Computed values

amorphous SiO2 with 4.1 OH per nm², reaction O-H* + CoCp(CO)2 → O-Co(CO)2* + CpH (CoCp(CO)2 = dicarbonyl(cyclopentadienyl)cobalt) at a full inhibitor layer of acetic acid (bound by AcOH + OH* → C2H3O2* + H2O; 3.4 per nm²), less one molecule per cell,, 1.45 nm² cell, gas at 10 Pa by transition-state theory on r2SCAN+rVV10 (remark: not checked against measurements; one patch of a glass that a learned potential made; the slab has a lower form; with estimated vibrations) => log10 of the prefactor of the reaction from the adsorbed state in s⁻¹ (250 °C) 12.8, log10 of the rate constant of the reaction from the adsorbed state in s⁻¹ (250 °C) -7.4
wurtzite CoO(0001) with 5.7 bridging OH per nm² (a model of cobalt's native oxide), reaction Ru(tmm)(CO)3 → C7H5O3Ru* + H* (by C-H scission; Ru(tmm)(CO)3 = tricarbonyl(trimethylenemethane)ruthenium) at a full inhibitor layer of ethanol (bound by EtOH + OH* → C2H5O* + H2O; 5.7 per nm²), 1.40 nm² cell by r2SCAN+rVV10 (remark: not checked against measurements; the inhibitors move aside, over an unknown barrier) => reaction energy (from the separated reactants to the adsorbed products) 2.44 eV
a-Al₂O₃ (F coverage: 7.2 nm⁻²), reaction F* + Hf(MeCp)2Me(OMe) → OMe* + Hf(MeCp)2MeF (Hf(MeCp)2Me(OMe) = methoxo(methyl)bis(methylcyclopentadienyl)hafnium), A = 2.22 nm², P = 10 Pa by transition-state theory on r2SCAN+rVV10 (remark: this method missed its lab check on sticking probabilities; a higher saddle may lie on the way; one patch of a glass that a learned potential made; the slab has a lower form) => log10 of the net rate per site in s⁻¹, ignoring competing reactions (150 °C) -3.4, log10 of the net rate per site in s⁻¹, ignoring competing reactions (250 °C) 0.8, log10 of the net rate per site in s⁻¹, ignoring competing reactions (350 °C) 2.5, log10 of the net rate per site in s⁻¹, ignoring competing reactions (450 °C) 1.9
clean (111) surface of copper, reaction [C4H9S]* + Hf(MeCp)2Me2 → Me* + [C4H9S]Hf(MeCp)2Me (Hf(MeCp)2Me2 = dimethylbis(methylcyclopentadienyl)hafnium) at a full inhibitor layer of butanethiol (bound by BuSH → C4H9S* + ½ H2; 6.1 per nm²), A = 1.48 nm², P = 10 Pa by transition-state theory on r2SCAN+rVV10 (remark: not checked against measurements; a structure isn't fully relaxed; a surface atom is drawn up, over an unknown barrier; an inhibitor lifts off the surface, over an unknown barrier; from a constrained structure, not a true saddle; its electronic state is in doubt; with estimated vibrations) => log10 of the prefactor of the reaction from the adsorbed state in s⁻¹ (250 °C) 12.2, log10 of the rate constant of the reaction from the adsorbed state in s⁻¹ (250 °C) -28.7
bare Mo(110), reaction [C4H9S]* + ZnEt2 → Et* + [C4H9S]ZnEt (ZnEt2 = diethylzinc) at a full inhibitor layer of butanethiol (bound by BuSH → C4H9S* + ½ H2; 5.9 per nm²), 1.54 nm² cell by rev-vdW-DF2//r2SCAN+rVV10 (remark: not checked against measurements) => reaction energy (from the separated reactants to the separated products) 2.72 eV
bare W(110), reaction HfCl4 → HfCl3* + Cl* at a full inhibitor layer of CF3C2H4SH (bound by CF3C2H4SH → C3H4SF3* + ½ H2; 6.1 per nm²), 1.48 nm² cell, gas at 10 Pa by transition-state theory on rev-vdW-DF2//r2SCAN+rVV10 (remark: not checked against measurements; a higher saddle may lie on the way; an inhibitor lifts off the surface, over an unknown barrier; from a constrained structure, not a true saddle; includes a rearrangement of the surface; the inhibitors move aside, over an unknown barrier; the top may be a constrained point on the way into the layer; with estimated vibrations) => Arrhenius activation energy of the reaction from the adsorbed state (250 °C) 3.10 eV, log10 of the rate constant of the reaction from the adsorbed state in s⁻¹ (250 °C) -18.6, log10 of the reaction probability per collision (250 °C) -33.6
bare TiN(100) slab, reaction MoO2Cl2 → MoO2Cl* + Cl* at a full inhibitor layer of isopropanol (bound by iPrOH → C3H7O* + ½ H2; 5.0 per nm²), A = 1.78 nm², P = 10 Pa by transition-state theory on r2SCAN+rVV10 (remark: not checked against measurements; from a constrained structure, not a true saddle; its electronic state is in doubt; the adsorbed precursor is ionized, so this holds only at about one per cell; the top may be a constrained point on the way into the layer; with estimated vibrations) => log10 of the prefactor of the reaction from the adsorbed state in s⁻¹ (400 °C) 12.2, log10 of the rate constant of the reaction from the adsorbed state in s⁻¹ (400 °C) 6.9
OH-terminated disordered RuO₂ layer on Ru(0001) at 3.8 OH/nm², modelling native ruthenium oxide, inhibitor layer of butylphosphonic acid (bound by BuPO3H2 + OH* → PC4H10O3* + H2O), 0.6 molecules per nm² in a 1.57 nm² surface cell by r2SCAN+rVV10 (remark: one patch of a glass that a learned potential made; sensitive to the site) => work function 5.26 eV
amorphous HfO₂ carrying chemisorbed O-MoH(C₅H₅)₂* (from MoCp2H2 + O-H*, H₂ eliminated), 6.7 OH per nm², reaction MoH(C5H5)2* + H2 → MoH2(C5H5)* + CpH, A = 1.19 nm², P = 10 Pa by transition-state theory on ωB97M-V//r2SCAN+rVV10 (remark: not checked against measurements; a lower path may exist; one patch of a glass that a learned potential made; the reference surface relaxed to a lower form; with estimated vibrations) => log10 of the net rate per site in s⁻¹, ignoring competing reactions (150 °C) -20.1, log10 of the net rate per site in s⁻¹, ignoring competing reactions (250 °C) -15.5, log10 of the net rate per site in s⁻¹, ignoring competing reactions (350 °C) -12.3, log10 of the net rate per site in s⁻¹, ignoring competing reactions (450 °C) -10.0
β-Si3N4(0001) with 6.0 Si-H and 6.0 NH per nm², reaction N-H* + HfCp(NMe2)3 → N-Hf(C5H5)(NMe2)2* + HNMe2 (HfCp(NMe2)3 = (cyclopentadienyl)tris(dimethylamido)hafnium), 1.50 nm² cell by optB88-vdW//r2SCAN+rVV10 (remark: r2SCAN+rVV10 missed its lab check on barriers) => activation barrier (from the adsorbed state) 1.53 eV, transition-state energy (relative to the separated reactants) 0.61 eV
bare Ru(0001), reaction Hf(NMe2)4 → C8H23HfN4* + H* (by C-H scission; Hf(NMe2)4 = tetrakis(dimethylamido)hafnium) at a full inhibitor layer of butyl(dimethylamino)dimethylsilane (bound by SiMe2(nBu)(NMe2) → SiC8H20N* + ½ H2; 1.9 per nm²), less one molecule per cell,, 1.57 nm² cell, gas at 10 Pa by transition-state theory on rev-vdW-DF2//r2SCAN+rVV10 (remark: not checked against measurements; a higher saddle may lie on the way; an unconfirmed saddle; the inhibitors move aside, over an unknown barrier; with estimated vibrations) => Arrhenius activation energy of the reaction from the adsorbed state (250 °C) 0.24 eV, log10 of the rate constant of the reaction from the adsorbed state in s⁻¹ (250 °C) 10.8, log10 of the reaction probability per collision (250 °C) 0.0
Si(110), with one H on each top Si atom, reaction GeCl4 → GeCl3* + Cl* (opening one of the surface's Si-Si bonds), 1.25 nm² cell, gas at 10 Pa by transition-state theory on optB88-vdW//r2SCAN+rVV10 (remark: r2SCAN+rVV10 missed its lab check on sticking probabilities; a lower path may exist; a structure isn't fully relaxed; with estimated vibrations) => log10 of the rate constant of the reaction from the adsorbed state in s⁻¹ (250 °C) -14.0
amorphous MoO3 with 4.1 OH per nm² (a model of molybdenum's native oxide), reaction C4H10O3P* + H2O → BuPO3H2 + OH* at a full inhibitor layer of butylphosphonic acid (bound by BuPO3H2 + OH* → PC4H10O3* + H2O; 3.4 per nm²), 1.46 nm² cell, gas at 10 Pa by transition-state theory on r2SCAN+rVV10 (remark: this method missed its lab check on layers' densities and losses; from a constrained structure, not a true saddle; one patch of a glass that a learned potential made; with estimated vibrations) => log10 of the net rate per site in s⁻¹, ignoring competing reactions (150 °C) -8.7, log10 of the net rate per site in s⁻¹, ignoring competing reactions (250 °C) -6.4, log10 of the net rate per site in s⁻¹, ignoring competing reactions (350 °C) -4.9, log10 of the net rate per site in s⁻¹, ignoring competing reactions (450 °C) -3.7
bare WC(0001) with W termination, reaction MoO2Cl2 → MoOCl* + O* + Cl* (in which further bonds part too), cell footprint 0.88 nm² by rev-vdW-DF2//r2SCAN+rVV10 (remark: not checked against measurements; other bonds change too) => reaction energy (from the separated reactants to the adsorbed products, with the surface annealed) -5.62 eV
clean (0001) surface of cobalt, (1-ethyl-1,4-cyclohexadiene)(ethylbenzene)ruthenium adsorbed, A = 1.47 nm², P = 10 Pa by transition-state theory on r2SCAN+rVV10 (remark: the adsorbed molecule has a nearly broken bond) => log10 of the equilibrium fractional coverage by the intact molecule, ignoring reactions (250 °C) 0.0
bare TiC(100), reaction Ru(EtCp)2 → C14H17Ru* + H* (by C-H scission; Ru(EtCp)2 = bis(ethylcyclopentadienyl)ruthenium), 1.21 nm² cell by rev-vdW-DF2//r2SCAN+rVV10 (remark: not checked against measurements) => reaction energy (from the separated reactants to the adsorbed products) -0.02 eV
hydroxylated hexagonal La₂O₃(0001) slab with a surface OH concentration of 10.0 nm⁻², reaction [C4H9S]* + HfCl4 → Cl* + [C4H9S]HfCl3 at a full inhibitor layer of butanethiol (bound by BuSH + OH* → C4H9S* + H2O; 5.8 per nm²), less one molecule per cell,, cell footprint 1.20 nm² by rev-vdW-DF2//r2SCAN+rVV10 (remark: not checked against measurements; other bonds change too; the slab has a lower form; the surface has many forms, and lower ones may exist) => reaction energy (from the separated reactants to the separated products) 0.24 eV
H-covered Si₀.₅Ge₀.₅(100)-(2×1) in which both atoms of every dimer carry one H each, reaction Ge-H* + MoCl5 → Ge-MoCl4* + HCl, cell footprint 1.22 nm² by r2SCAN+rVV10 (remark: this method missed its lab check on barriers; one random arrangement of the alloy) => activation barrier (from the adsorbed state) 0.56 eV, transition-state energy (relative to the separated reactants) -0.27 eV
hydroxylated (0001) surface of wurtzite ZnO with 5.6 bridging OH groups per nm², reaction Hf(NMe2)4 → Hf(NMe2)3* + NMe2* (Hf(NMe2)4 = tetrakis(dimethylamido)hafnium) at a full inhibitor layer of aniline (bound by aniline + OH* → C6H6N* + H2O; 4.9 per nm²), A = 1.44 nm², P = 10 Pa by transition-state theory on rev-vdW-DF2//r2SCAN+rVV10 (remark: not checked against measurements; from a constrained structure, not a true saddle; the polar slab has an unscreened field; with estimated vibrations) => log10 of the rate constant of the reaction from the adsorbed state in s⁻¹ (250 °C) -71.3